Simulation summary

GGA-PBEsol gives Ti diffusion along the coincidence interface of Ir(111) with Ti-terminated TiN(111) (16:13 heterointerface supercell, azimuthal angle 13.9°, misfit strain of 0.8% and 0.8% accommodated in TiN) (remark: the same calculation in r2SCAN missed its lab check; an idealized interface; metastable, as the host can rebuild around the defect) an activation energy for migration of the Ti–vacancy pair on Ir sites along [-101] of 2.67 eV and an activation energy for migration of the Ti–vacancy pair on Ir sites along [1-21] of 2.67 eV.